- CdSe (F-43m), in tension along [111], other stresses relaxed: r²SCAN volume change at 15% tensile strain 7.5 %, volume change at 16.4% tensile strain 8.9 %, volume change at 17.5% tensile strain 9.9 %, volume change at 18.1% tensile strain 10.9 %, volume change at 18.8% tensile strain 11.8 %, volume change at 20% tensile strain 13.9 %
- HfF4(100), ligand transfer F* + SiCl3(CH3) → Cl* + SiFCl2(CH3), which hands Cl to a top Hf atom (originally bonded to 6 F), 1.52 nm² cell: ωB97M-V//r2SCAN+rVV10 (remark: r2SCAN+rVV10 missed its lab check on barriers; a more strongly bound state lies off this path) highest overall barrier between any state and a later state, with the desorption step counted 0.87 eV
- amorphous In-Zn oxide (In:Zn = 1:1), O atom (bonded to 2 In and 2 Zn; 3.95 Å from the defect) at interstitial H (charge -1; as H on metal; nearest metals Zn at 1.6 Å, In at 2.0 Å, In at 2.7 Å, Zn at 2.7 Å and Zn at 2.8 Å): HSE06 on r2SCAN geometries (remark: such values missed their lab check; a learned potential made the glass; usually not the lowest form at this charge; includes a lasting rearrangement of the glass) NQCC C_Q for ¹⁷O 2.56 MHz
- an intermediate of the gas-phase ligand exchange MoO2Br2 + TiCl4 → MoO2BrCl + TiBrCl3, singlet, whose only reacting bonds are the old Mo-Br and the new Mo-Cl, off the path: PW6B95-D3(BJ)//ωB97X-D3(BJ) (remark: not checked against measurements) ΔH(298 K) relative to separated reactants -9.8 kJ/mol
- CoAl (Pm-3m), isolated [110] wire in vacuum, 1.91 nm in diameter,, 102 atoms per repeat, as Al51Co51: PBEsol maximum magnetic moment per atomic site 1.26 μ_B, lowest site magnetic moment (largest moment taken as positive) -1.09 μ_B, Σμ_i over all atoms in the 102-atom cell 1.96 μ_B
- polar orthorhombic (Pca21) Hf0.25Zr0.75O2 with Ca on 3.12% of the cation sites and compensating vacancies on 1.56% of the O sites, stress-free, one quasi-random Zr24Hf7CaO63 cell: r2SCAN+rVV10 avg. polar displacement of anions vs. ideal fluorite lattice sites 0.275 Å
- amorphous In-Zn oxide (In:Zn = 2:1), O atom (neighbours Zn at 1.90 Å (which has 5 O), In at 2.09 Å (5 O), In at 2.13 Å (6 O), In at 2.25 Å (6 O)), defect-free, quenched sample 6: r²SCAN (remark: not checked against measurements; a learned potential made the glass) initial-state ΔBE(O 1s) vs. the O mean in the defect-free film -0.27 eV
- rearranged form of bare monoclinic ZrO2(001), recoil ejection of O from the surface, kick along the outward normal to the O atom, which has 2 O-Zr bonds to the surface and is outermost, 1.07 nm² cell at 0 K, one trajectory after a recoil of 10.22 eV: r2SCAN molecular dynamics restoring force on O at 67.15 fs 0.30 eV/Å, restoring force on O at 84.96 fs 0.10 eV/Å
- GaP, Si dopant on a P site (SiP), charge -1: r²SCAN (remark: such values missed their lab check, which had only other elements; one k-point can split like atoms by about 0.3 eV) initial-state Ga 2p BE shift vs. the perfect crystal (avg. of 4 atoms, 2.3 Å from defect center) -0.81 eV, initial-state P 2p BE shift vs. the perfect crystal (avg. of 11 atoms, 3.9 Å from defect center) -0.33 eV
- a-InGaZnO (In:Ga:Zn = 3:2:1), O atom (bonded to 3 In and 1 Zn; 3.91 Å from the defect) at an O vacancy holding two H (charge +2; as one H on metal and a hydroxyl; the missing O was bonded to 3 In and 1 Ga; nearest metals In at 2.1 Å, In at 2.2 Å, Ga at 2.4 Å, In at 2.4 Å and Ga at 3.7 Å): HSE06 on r2SCAN geometries (remark: such values missed their lab check; a learned potential made the glass) NQCC C_Q for ¹⁷O 2.94 MHz
- gas-phase reaction SiH2I2 + H2O2 → SiH2IOOH + HI: ωB97X-D3(BJ) S(TS) − S(separated reactants) at 298 K and 1 bar on the singlet spin surface -163.9 J/(mol K), ΔZPE‡ (singlet, relative to separated reactants) -3.8 kJ/mol
- near-interface H interstitial in HfO2/Ge(001), 0.2 Å into the amorphous HfO2 from interface 1, the upper (001) face of Ge against HfO2, bonded to 1 O at charge +1, bonded to 1 O at charge -1: HSE06 (remark: one site in one model; one charge is only metastable; includes a wider rearrangement of the stack; the H stays a proton, with its electrons on the stack's own atoms; not converged with the cell's size; this method missed its lab check; includes rebonding) optical (vertical) transition level ε_opt(0→+1) above the valence band edge of Ge 0.09 eV, reorganisation energy released in charge state +1 after vertical charge transition from 0 0.87 eV, mass-weighted distortion ΔQ (+1/0) 37.4 amu^½ Å
- wurtzite AlN (P63mc), Mn on Al's site, charge -1, spin 5/2, about C3v symmetry, nucleus: Al with 4 N at 1.89 Å, 4.99 Å from the atom with the most spin: DD-PBE0 on HSE06 geometries ²⁷Al quadrupolar coupling constant 0.63 MHz, integrated spin magnetization in the atom's Voronoi volume 0.003 electrons
- Sr- and Nb-codoped o-ZrO2 (Pca2₁), Sr at 3.12% and Nb at 6.25% of the cation sublattice, stress-free, one quasi-random Zr29Nb2SrO64 cell, single domain, axis 1 the long one and 3 along the polarization as counted from fluorite: LDA (remark: not checked against measurements) stress-form piezoelectric constant (e33) -1.80 C/m2, stress-form piezoelectric constant (e31) -1.37 C/m2, stress-form piezoelectric constant (e32) -1.73 C/m2, stress-form piezoelectric constant (e15) -0.17 C/m2, stress-form piezoelectric constant (e24) 0.84 C/m2
- gaseous Co(CO)2(NO)(CNMe), name: dicarbonyl(methyl isocyanide)(nitrosyl)cobalt: ωB97M-V//ωB97X-D3(BJ) (remark: spin-contaminated) Co 3d character of the orbital vacated on vertical ionization 41 %, N 2p character of the orbital vacated on vertical ionization 28 %, O 2p character of the orbital vacated on vertical ionization 21 %, r_rms of the orbital vacated on vertical ionisation 1.7 Å
- polar orthorhombic (Pca21) Hf0.5Zr0.5O2 with Er on 6.25% of the cation sites and compensating vacancies on 1.56% of the O sites, (111) film at 0% biaxial strain, one quasi-random Hf15Zr15Er2O63 cell, lowest unconstrained path found for polarization reversal in 32 formula units: PBEsol (remark: not checked against measurements) energy barrier for polarization reversal 40.1 meV per formula unit
- non-crystalline GeSe2, reaction Se-Se + CH3OH → Se-OCH3 + H-Se of one molecule with one Se-Se bond, at one 2.36 Å bond picked for a low transition state, with the attacked Se bonded to 1 Ge and 1 Se, and the leaving Se to 1 Se and 1 Ge at an angle of 101° to the bond: r2SCAN+rVV10 (remark: not checked against measurements; a learned potential made the glass) energy of the molecular precursor state relative to the gas-phase molecule plus the empty glass -0.39 eV
- intermediate minimum on the potential energy surface for the gas-phase ligand exchange WH3Cl2 + AlH3 → WH4Cl + AlH2Cl, doublet, with both the old and the new bonds: ωB97X-D3(BJ) r(Al–Cl) for the bond made in the reaction 2.17 Å, Mayer bond order of the Al–Cl bond formed in the reaction 0.94
- O dangling bond (backed by one Ge) with added H near the interface of GeO2 on Ge(111), 5.3 Å into the amorphous GeO2 from interface 2: HSE06 (remark: one site in one model; shallow levels aren't counted; a lower structure may be missing) thermodynamically stable charge state across the entire band gap of Ge 0.00 e
- ZnO, Au dopant on a Zn site (AuZn), charge +1, Au relaxed off the site: r2SCAN + T-matrix (remark: not checked against measurements; the defect's scattering is probably a little low; a charged defect's resonance can depend on the cell's size; sensitive to a small gap between the defect's levels) lowest resonance frequency of phonon scattering from scattering phase shifts, sharp and broad resonances alike 1.9 THz
- added oxygen atom in amorphous Ti38B25N37, in one cell, at the most stable site, with nearby atoms Ti 1.93, Ti 2.04, Ti 2.08 Å away, without zero-point energy: RPBE on rescaled r2SCAN geometries (remark: not checked against measurements; a most stable site has a host atom moved to another place, and a lower one may have been missed; a learned potential made the glass) energy change per atom on dissolving from triplet O2 gas into the most stable site -4.17 eV
- the gas-phase reaction CoCp(CO) + Si(OOH)(OSiH3)3 → CoH(OOSi(OSiH3)3)Cp(CO), second reactant: a molecular model of a hydroperoxide; surface modeled: silica: ωB97X-D3(BJ) standard entropy of activation at 298 K (p° = 1 bar) on the triplet surface with respect to infinitely separated reactants -209.1 J/(mol K), zero-point energy contribution to the activation enthalpy relative to the separated reactants on the triplet pathway -11.3 kJ/mol
- Ir(CH2CHCH2)* → Ir(CH2CHCH)* + H* on Si-terminated IrSi(011) (b < a < c) with 2.5 Cl nm⁻² preadsorbed, 1.57 nm² cell: r2SCAN+rVV10//rev-vdW-DF2 (remark: this method puts whole depositions too far uphill) ΔE_rxn (species adsorbed separately) 0.40 eV
- ordered In0.125Al0.875N (Cm), interstitial Mn (Mn_i), an ordered alloy: HSE06 (remark: a lower state may be missing; this method missed its lab check on levels) zero-phonon line (ZPL) for electron capture at q = +3 4.22 eV, relaxation energy for electron capture in charge state +3 0.94 eV, avg. phonon energy (e⁻ capture at q = +3) 76 meV, lower-bound Huang-Rhys factor for capture of an electron by the defect with charge +3 12.4, classical electron capture barrier for charge state +3 2.89 eV, peak photon energy emitted if electron capture by the +3 charge state is radiative 3.29 eV